Simulation summary

According to PBEsol (partly with r2SCAN force constants) + T-matrix and Boltzmann transport, a K dopant on a C site (K_C) in 4H-silicon carbide (4H polytype, hexagonal (h) C site, charge +1, 2 unpaired electrons, no free-carrier scattering, 1e20 defects/cm³) (remark: the same calculation in r2SCAN missed its lab check on dopants that give free carriers; leaves out scattering by the defect's spin or reorientation; from a small supercell, whose images affect the defect strongly; sensitive to a small gap between the defect's levels) has an average phonon-defect scattering rate at 2 THz due to the mass difference only of 0.081 ns⁻¹, an average phonon-defect scattering rate at 3 THz due to the mass difference only of 0.45 ns⁻¹, an average phonon-defect scattering rate at 4 THz due to the mass difference only of 1.7 ns⁻¹, an average phonon-defect scattering rate at 6 THz due to the mass difference only of 16 ns⁻¹, an average phonon-defect scattering rate at 8 THz due to the mass difference only of 62 ns⁻¹ and an average phonon-defect scattering rate at 12 THz due to the mass difference only of 27 ns⁻¹.

According to r2SCAN + T-matrix and Boltzmann transport, a Sr dopant on a Ga site (Sr_Ga) in indium gallium zinc oxide (ZnInGaO4) (space group R3m) (ordered model, charge -1, no free-carrier scattering, 1e20 defects/cm³) (remark: this method missed its lab check on dopants that give free carriers; the real, disordered material conducts heat much less well) has an average phonon-defect scattering rate at 0.5 THz due to the mass difference only of 0.00039 ns⁻¹, an average phonon-defect scattering rate at 1 THz due to the mass difference only of 0.0065 ns⁻¹, an average phonon-defect scattering rate at 1.5 THz due to the mass difference only of 0.039 ns⁻¹, an average phonon-defect scattering rate at 2 THz due to the mass difference only of 0.11 ns⁻¹, an average phonon-defect scattering rate at 3 THz due to the mass difference only of 0.21 ns⁻¹ and an average phonon-defect scattering rate at 4 THz due to the mass difference only of 2.0 ns⁻¹.

At the HSE06 (partly with r2SCAN force constants) + T-matrix and Boltzmann transport level, an In dopant on a Zn site (In_Zn) in zinc(II) selenide (ZnSe) (charge +1, no free-carrier scattering, 1e20 defects/cm³) (remark: the same calculation in r2SCAN missed its lab check on dopants that give free carriers) shows an average phonon-defect scattering rate at 0.5 THz due to the mass difference only of 0.012 ns⁻¹, an average phonon-defect scattering rate at 1 THz due to the mass difference only of 0.32 ns⁻¹, an average phonon-defect scattering rate at 1.5 THz due to the mass difference only of 5.8 ns⁻¹, an average phonon-defect scattering rate at 2 THz due to the mass difference only of 19 ns⁻¹ and an average phonon-defect scattering rate at 3 THz due to the mass difference only of 11 ns⁻¹.

At the HSE06 (partly with r2SCAN force constants) + T-matrix and Boltzmann transport level, a Pb dopant on a Mg site (Pb_Mg) in magnesia (MgO) (charge +2, no free-carrier scattering, 1e20 defects/cm³) (remark: the same calculation in r2SCAN missed its lab check on dopants that give free carriers) shows an average phonon-defect scattering rate at 2 THz due to the mass difference only of 15 ns⁻¹, an average phonon-defect scattering rate at 3 THz due to the mass difference only of 690 ns⁻¹, an average phonon-defect scattering rate at 4 THz due to the mass difference only of 150 ns⁻¹, an average phonon-defect scattering rate at 6 THz due to the mass difference only of 44 ns⁻¹, an average phonon-defect scattering rate at 8 THz due to the mass difference only of 26 ns⁻¹ and an average phonon-defect scattering rate at 12 THz due to the mass difference only of 22 ns⁻¹.